DFT results

monoclinic Hf₀.₅Zr₀.₅O₂, space group P21/c, doped with chromium (6.25% of cation sites) and containing 1.56% compensating oxygen vacancies, unstressed, disorder represented by a single Hf₁₅Zr₁₅Cr₂O₆₃ quasirandom cell
functional: r²SCAN+rVV10
mean net Bader charge of Cr: 1.87 e
mean net Bader charge of Hf: 2.72 e
mean net Bader charge of Zr: 2.68 e
mean net Bader charge of O: -1.34 e

tetragonal (P42/nmc) HfO2 with Cr on 12.5% of the cation sites and compensating vacancies on 3.12% of the O sites, stress-free, one quasi-random Hf28Cr4O62 cell
functional: r²SCAN+rVV10
remark: the tetragonal cell is distorted, and is tetragonal only on average
mean net Bader charge of Cr: 1.86 e
mean net Bader charge of Hf: 2.72 e
mean net Bader charge of O: -1.35 e

chromium-doped Hf₀.₅Zr₀.₅O₂ in the polar Pca2_1 phase, Cr on 12.5% of cation sites with compensating V_O on 3.12% of O sites, unstressed, disorder represented by a single Hf₁₄Zr₁₄Cr₄O₆₂ quasirandom cell
functional: r²SCAN+rVV10
mean net Bader charge of Cr: 1.86 e
mean net Bader charge of Hf: 2.72 e
mean net Bader charge of Zr: 2.68 e
mean net Bader charge of O: -1.34 e